Calculated properties

formula & space group & case & functional & remark & result \\
\hline
antipolar Hf$_{0.5}$Zr$_{0.5}$O$_2$ (orthorhombic, Pbca, No. 61) with site occupancies of 12.5% Ta (cation) and 6.25% N (anion) & - & stress-free, one quasi-random Hf14Zr14Ta4O60N4 cell & HSE06 on r2SCAN+rVV10 geometries & not checked against measurements & theoretical VBM–CBM gap (counting any defect levels) 4.20 eV \\
HNMe2 adsorbed on hydroxylated monoclinic ZrO2(-111), with 2.3 terminal OH, 2.3 bridging OH and 2.3 H2O per nm² & - & coverage 0.75 per nm², intact & r2SCAN+rVV10 & - & shortest adsorbate–surface N–Zr distance 2.51 Å; largest change in C–N bond distance upon adsorption 0.025 Å \\
sapphire (Al$_2$O$_3$) & - & C$_\text{O}$–Cl$_\text{O}$ pair, in its lowest form at each charge & hybrid DFT (HSE06) & not checked against measurements & lowest principal elastic dipole moment at charge +1 and E$_F$ = E$_v$ (positive sign: defect expands the lattice) 14.6 eV; middle of the three eigenvalues of the elastic dipole P, charge state q = +1, Fermi level pinned at the VBM, P > 0 for expansion 24.8 eV; largest principal value of the elastic dipole tensor in charge state +1 with the Fermi level at the VBM (positive for lattice expansion) 38.5 eV \\
the aqueous equilibrium [Cd(CH2N5)(H2O)5]⁺ + CH2N5⁻ ⇌ [Cd(CH2N5)2(H2O)4] + H2O & - & ligand, in any protonation state: 5-aminotetrazolate & ωB97M-V/SMD//B3LYP-D4 with no outer waters & this method missed its lab check; the method's mean absolute error on like measurements is 9.3 log units & base-10 logarithm of the binding constant K at 25 °C 3.5; Δ$_r$G⦵(25 °C) -19.8 kJ/mol \\
monoclinic HfO$_2$ (-111) surface after fluorination (18.3 × 10¹⁴ F atoms/cm²) & - & Al atom (bonded to 2 C, and to F of the surface) of intact adsorbed AlMe3, coverage 0.76 per nm² & r2SCAN ΔSCF on r2SCAN+rVV10 geometries & not checked against measurements; the surface is metastable, as it has a lower form; partly dissociated, with a bond stretched by over 18%; at best metastable, as a reacted form is lower; a bond of the surface opens & binding-energy shift ΔE$_B$ of the Al 2p3/2 level relative to Al with 3 C neighbors in gaseous Me3Al 1.08 eV; ground-state (initial-state) contribution to the Al 2p3/2 binding-energy shift relative to Al bonded to 3 C in gaseous AlMe3 2.18 eV; final-state relaxation contribution to the Al 2p3/2 XPS shift relative to Al bonded to 3 C in the gas-phase AlMe3 molecule -1.10 eV \\
hydroxyl-covered anatase TiO$_2$(001) with a terminal OH density of 4.7 × 10¹⁴ cm⁻² & - & surface Ti atom (bonded to 4 O, and to 2 F of the adsorbate; 1.6 Å below the adsorbate-free surface's top heavy atom) beside reacted NF3 (split into NO (with O from the slab, with no bond to the surface) and 3 × F (on Ti)), coverage 0.78 per nm² & PBEsol ΔSCF on r2SCAN+rVV10 geometries & its lab check passed, but had no case like this; the real surface's full reconstruction is left out; its calibration, in a metal, may not carry over; other products may be lower; less sure for a transition metal in a compound & Ti 2p3/2 BE (vs. E$_{vac}$ of the adsorbate-free surface, one-point calibration to experiment) 463.20 eV \\
the second intermediate in the aqueous cleavage of the Si-Si bond of SiH-Si at a corner of a ten-atom cage cut from silicon and capped with H, as on a (111) face (a cluster model of silicon) by water (helped by H3PO4) & - & 3 further explicit waters, etchant at 1 mol/L, associative path; at this point: with the bond broken and a new group on the center & B3LYP-D4/C-PCM & - & interatomic distance r(Si-Si) for the bond to the departing group 4.158 Å; d(Si–O) of the new bond 1.679 Å; bond angle between the newly attached and departing groups 43 degrees \\
Si & - & As$_\text{Si}$–As$_\text{Si}$ pair, net spin 0 μB at charge +2 and 1 μB at charge +1 & DD-r2SCAN + one-dimensional multiphonon theory with HSE06 coupling & the pair isn't bound at some charges; from an extrapolated curve; other routes probably dominate; such values missed their lab check badly, and real capture can be far faster & direct non-radiative multiphonon capture cross-section for electrons at 300 K, defect initially in charge state +2 1.5e-18 cm² \\
SiHI2 adsorbed on Si-terminated TaSi2(10-12) precovered with 7.9 CH3O per nm² & - & 1.53 nm² cell & rev-vdW-DF2 & the surface itself rearranges; the layer rearranges into a lower form than its reference; the search may have missed a lower arrangement of the layer; may include a further rebuilding of the surface & shortest Si-Ta distance (adsorbate Si, surface Ta) 2.73 Å; longest I-Si bond length in the adsorbate 2.70 Å; intra-adsorbate Si–H bond length 1.49 Å \\
α-cristobalite SiO$_2$(101) with 4.9 single silanols per nm², after adding 4.9 HCl per nm² & - & one impact of a neutral 25 eV Ar atom, incident along the normal, aimed at a point 0.1 Å from the highest Si atom, on a line that passes 1.42 Å from Cl 2.3 Å above the top and 0.07 Å from H 0.8 Å above the top, slab at 0 K, depths below the host's highest atom, negative above it & r2SCAN molecular dynamics & the total energy wasn't well conserved; one trajectory, not a mean & net potential-energy increase ΔE$_p$ after 33.9 fs 1.99 eV; net potential-energy increase ΔE$_p$ after 41.4 fs 3.01 eV; net potential-energy increase ΔE$_p$ after 87.5 fs 6.21 eV; net potential-energy increase ΔE$_p$ after 161.7 fs 10.98 eV; net potential-energy increase ΔE$_p$ after 304.7 fs 6.67 eV; net potential-energy increase ΔE$_p$ after 443.7 fs 4.46 eV \\
otherwise hydrogen-terminated Ge(001) 2x1 surface & - & reaction B2H6(g) → BH3* + BH3(g) (dissociative adsorption; one BH3 stays on the B atom) at the two atoms of one dimer (bare Ge and bare B), 2.56 nm² cell & r2SCAN+rVV10 & - & d(B-B) of the new bond, product 1.86 Å \\
beta-Si3N4 & P63/m & Hf on Si's site next to a vacancy of N, on the N site with 3 Si neighbours at a mean 1.74 Å, net spin 1 μB at charge -2 and 0 μB at charge -3 & DFT (r2SCAN) & such barriers missed their lab check, and real ones can be far lower & classical electron capture barrier at charge -2 from the configuration coordinate diagram 0.13 eV; Marcus barrier for electron capture in charge state -2 0.14 eV \\
gaseous GeBr4 & - & name: germanium tetrabromide & binary-encounter-Bethe (BEB) theory on G0W0 levels//ωB97X-D3(BJ) & not checked against measurements & E(σ$_{max}$) for electron-impact ionization 60 eV \\
4H-SiC & - & P$_\text{C}$–P$_\text{Si}$ pair, 4H polytype, charge +1, spin 1/2, on the hexagonal site of C and the quasi-cubic site of Si, about Cs symmetry, nucleus: P with 3 Si at 2.15 to 2.17 Å and 1 P at 2.20 Å, part of the defect, 2.2 Å from the atom with the most spin & DD-PBE0 on HSE06 geometries & this charge is never the stable one; the isotropic part lacks core polarization & ³¹P isotropic hyperfine interaction a$_{iso}$ 359 MHz; b(³¹P) (A∥ = a + 2b) 20.3 MHz \\
hexagonal La2O3 & P-3m1 & Sr on La's site next to interstitial H, in its lowest form at each charge & hybrid DFT (HSE06) & the pair may not be bound; not checked against measurements & lowest principal elastic dipole moment at charge -2 and E$_F$ = E$_v$ (positive sign: defect expands the lattice) 3.0 eV; middle of the three eigenvalues of the elastic dipole P, charge state q = -2, Fermi level pinned at the VBM, P > 0 for expansion 9.4 eV; largest principal value of the elastic dipole tensor in charge state -2 with the Fermi level at the VBM (positive for lattice expansion) 9.9 eV \\
ordered Hf$_{0.5}$Zr$_{0.5}$O$_2$ & Pc & N$_\text{O}$–N$_\text{O}$ pair, polar orthorhombic phase, Hf and Zr in alternate (001) planes, charge +1, spin 1/2, on the O site with 1 Hf and 2 Zr at a mean 2.11 Å and the O site with 1 Hf and 2 Zr at a mean 2.11 Å, about C1 symmetry, nucleus: O with 2 Hf at 2.13 to 2.25 Å and 2 Zr at 2.13 to 2.26 Å, 3.13 Å from the atom with the most spin & r2SCAN on HSE06 geometries & in a test radical the isotropic part was over 25% off the all-electron value & a$_{iso}$(¹⁷O) -4.68 MHz; ¹⁷O anisotropic HFCC A$_{aniso}$ (A∥ = A$_{iso}$ + 2A_aniso) -1.80 MHz \\
reaction Al(iPr-amd)I* → AlI* + iPr-amd* on Al-terminated Ni2Al3(10-11) & - & iPr-amd: N,N'-diisopropylacetamidinate & harmonic transition-state theory on r2SCAN+rVV10//rev-vdW-DF2 & the same calculation in rev-vdW-DF2 missed its lab check on barriers & log₁₀ of the forward rate constant k$_f$ (s⁻¹) at 200 °C -4.9; log₁₀ of the forward rate constant k$_f$ (s⁻¹) at 300 °C -1.7; log₁₀ of the forward rate constant k$_f$ (s⁻¹) at 400 °C 0.6; log10 of the site-normalized backward rate constant in s⁻¹ at unit coverages, 300 °C -4.4 \\
Sb/Pd(111) (single adatom, B step, triangular microfacet) & - & - & transition-state theory on PBEsol & the same calculation in r2SCAN+rVV10 missed its lab check on barriers; the program warned about an electronic state; only a scale, as the barrier is under 3 kT & terrace hopping rate per path at 250 °C 1.2e+11 s⁻¹; terrace hopping rate per path at 400 °C 2.3e+11 s⁻¹ \\
Ga1 Sb1 & - & Mg$_\text{i}$ center, charge +2, no free-carrier scattering, 1e20 defects/cm³ & r2SCAN + T-matrix and Boltzmann transport & this method missed its lab check on dopants that give free carriers; the defect's scattering is probably a little low & average phonon-defect scattering rate at 0.5 THz 0.0098 ns⁻¹; average phonon-defect scattering rate at 1 THz 0.30 ns⁻¹; average phonon-defect scattering rate at 1.5 THz 10 ns⁻¹; average phonon-defect scattering rate at 2 THz 35 ns⁻¹; average phonon-defect scattering rate at 3 THz 33 ns⁻¹ \\
a-Ga-Zn-O (cation ratio Ga:Zn = 1:1) & - & O atom (bonded to 4 Zn; 3.14 Å from the defect) at an O vacancy holding one H (charge +1; as H on metal; the missing O was bonded to 2 Ga and 1 Zn; nearest metals Ga at 1.8 Å, Zn at 2.1 Å, Ga at 2.8 Å, Zn at 2.9 Å and Ga at 3.2 Å) & DFT (r2SCAN) & not checked against measurements; a learned potential made the glass; without the cell's charged background, about 0.2 eV higher per unit of positive charge; with the core hole its sign may differ & initial-state O 1s core-level binding energy shift relative to the O average in the defect-free film -0.49 eV; O 1s BE shift (initial state only, same atom, defective minus pristine) 0.09 eV \\
bare Pt(111) & - & ordered monolayer of the carboxylic acid C7H6O2 (R-COOH → RCOO* + ½ H2, R = phenyl) & rev-vdW-DF2 & not checked against measurements; a small difference, which magnifies errors & energy change per molecule added on taking the packing density from 3.75 to 4.28 per nm² (negative if energy is released) -1.1 eV; energy change per molecule added on taking the packing density from 4.28 to 5.00 per nm² (negative if energy is released) -0.8 eV \\
phosphosilicate glass with one P to eight Si (modelled as Si32P4O74) & - & reaction Si-O + CH3OH → Si-OCH3 + H-O of one molecule with one Si-O bond, at one 1.62 Å bond picked as typical, with the attacked Si bonded to 4 O, and the leaving O to 2 Si at an angle of 131° to the bond & PBE0-D3(BJ) on r2SCAN+rVV10 geometries & barely checked against measurements; the glass is a bond-switching model; probably about 0.2 eV too low, to judge by coupled cluster on molecules & reaction barrier measured from the free molecule and the empty glass 1.85 eV; E$_a$ (from the molecule's lowest state next to the bond) 2.07 eV \\
the reaction HCOOH* → HCO* + OH* on Ir(111) precovered with 1.2 (EtCp) per nm² & - & 1.61 nm² cell & harmonic transition-state theory on optB88-vdW//rev-vdW-DF2 & the same calculation in rev-vdW-DF2 missed its lab check on clean surfaces' barriers; any barrier to entering the layer is left out & log10 γ (reaction probability per gas-phase collision with the surface, no blocking by the layer, 300 °C) -1.5 \\
amorphous InGaZnO_x (In/Ga/Zn molar ratio 1/3/2) & - & O atom (of a hydroxyl; neighbours Ga at 1.88 Å (which has 4 O), In at 2.14 Å (5 O); H at 1.007 Å; 1.01 Å from the defect) at interstitial H (charge +1; as a hydroxyl; nearest metals Ga at 2.4 Å, In at 2.7 Å, In at 2.7 Å, Ga at 3.0 Å and Zn at 3.3 Å) & r2SCAN with a full core hole & such values missed their lab check; a learned potential made the glass & ΔE$_{onset}$ (O K-edge XAS, relative to the same atom without the defect) 1.78 eV; O K-edge XANES centroid shift (same atom, with defect minus without) 1.13 eV \\
Cd1 Te1 & - & F$_\text{Te}$–V$_\text{Cd}$ pair, in its lowest form at each charge & DFT (r2SCAN) & not checked against measurements & relaxation volume for q = -1, E$_F$ at the VBM -30.7 Å3; V$_{rel}$ (q = -1, E$_F$ = CBM) -43.4 Å3; minimum dE_f/dε over defect orientations for biaxial tensile strain in the (001) plane, q = -1, E$_F$ at the VBM 36 meV/%; max. slope of formation energy vs. (001) biaxial tensile strain across orientational variants of the defect, q = -1, E$_F$ = VBM 79 meV/%; minimum ∂E$_{form}$/∂ε over orientations, uniaxial tension along [110] with lateral relaxation, charge state -1, Fermi level at E$_v$ 18 meV/%; formation energy change per unit tensile strain under [110] uniaxial stress, highest value over orientations, q = -1, E$_F$ at the valence band maximum 61 meV/% \\
reaction TiCpCl3* → TiCpCl2* + Cl* on Al-terminated γ-TiAl(110) precovered with 7.3 CH3 per nm² & - & 1.37 nm² cell & harmonic transition-state theory on RPBE//rev-vdW-DF2 & the surface itself rearranges; may include the slab's own magnetism; the layer rearranges into a lower form than its reference; counts from the reactant's rearranged layer; may be too fast, as any rise to the separated fragments isn't counted; the reactant is unbound in this method, so this means little & log₁₀ of the forward rate constant k$_f$ (s⁻¹) at 200 °C -5.6; log₁₀ of the forward rate constant k$_f$ (s⁻¹) at 300 °C -2.6; log₁₀ of the forward rate constant k$_f$ (s⁻¹) at 400 °C -0.4 \\
Ti(NMe2)4 adsorbed on bare Si0.5Ge0.5(100), with buckled dimers (p(2×2)) & - & coverage 0.82 per nm², intact & r2SCAN+rVV10 & partly dissociated, with a bond stretched by over 18%; one random arrangement of the alloy & surface deformation energy 0.84 eV; adsorbate distortion energy 3.18 eV; adsorbate-slab interaction energy, excluding deformation energies -7.37 eV; nonlocal dispersion component of E$_{ads}$ -0.86 eV \\
N vacancy near the interface of SiO2 on Si3N4 (model 2) & - & 1.2 Å into the amorphous Si3N4 from interface 2, at a site bonded to 3 Si, Fermi level at the VBM of amorphous Si3N4, against N2 molecules & DFT (r2SCAN) & one site in one model; the defect moves or rebonds away from this site; not checked against measurements & formation energy (q = +1) 2.69 eV \\
GaN(10-10):NH$_2$,H (NH$_2$ on each top Ga, H on each top N) & - & recoil ejection of Ga(NH2) from the surface, kick along the outward normal to the group Ga(NH2) as a whole, which has 3 Ga-N bonds to the surface and whose Ga lies 2.47 Å below the highest atom, 0.99 nm² cell at 0 K, one trajectory after a recoil of 12.65 eV & r2SCAN molecular dynamics & may be off, as the trajectory didn't conserve energy well & change in Ga(NH$_2$) height from 0 to 10.3 fs 0.540 Å; change in Ga(NH$_2$) height from 0 to 20.8 fs 1.03 Å; change in Ga(NH$_2$) height from 0 to 32.8 fs 1.51 Å; change in Ga(NH$_2$) height from 0 to 47.8 fs 2.00 Å; change in Ga(NH$_2$) height from 0 to 68.8 fs 2.53 Å; change in Ga(NH$_2$) height from 0 to 97.3 fs 3.02 Å \\
O vacancy with added N near the amorphous HfO$_2$/amorphous In$_3$GaZn$_2$O$_8$ interface & - & 6.4 Å into the amorphous In3GaZn2O8 from interface 1 & DFT (r2SCAN) & one site in one model; a metastable level in HSE06; the glass itself may hold the carrier; includes a wider rearrangement of the stack; the same calculation in HSE06 missed its lab check & (+3/+2) charge transition level above the VBM of amorphous In$_3$GaZn$_2$O$_8$ 0.34 eV \\
c-Si (Fd-3m) at a substitutional Be doping level of 3.9×10²⁰ cm⁻³ (atomic fraction 0.781%) & - & periodic array of neutral dopants, at the undoped r2SCAN lattice, no spin-orbit coupling & HSE06 on r2SCAN geometries & not checked against measurements & Fermi level penetration into the valence band (rigid bands of the pure host, same hole density) 0.254 eV; DOS(E$_F$) of the pristine host under equivalent rigid-band hole doping 4.7e+21 per eV per cm³ \\
H$_3$O⁺-assisted hydrolysis of AlF$_2$(H$_2$O)–OAl(OH)$_2$(H$_2$O) (a cluster mimicking Al$_2$O$_3$) at the Al–O bond in water & - & 3 further explicit waters, etchant at 1 mol/L, hydrolysis & ωB97M-V/SMD//B3LYP-D4 & this method missed its lab check; the metal has fewer neighbors than in many solids, so may react far more easily than its film; the metal may hold too few waters; ωB97M-V's barriers on metals are below measured ones; forms with a further bridge, which can be much lower, were left out & Gibbs energy of activation at 25 °C taken as the largest increase from the reactants or any preceding minimum 42.2 kJ/mol; log10 of the reaction rate per bond in 1/s from the Eyring equation at 25 °C with 1 M etchant 5.4 \\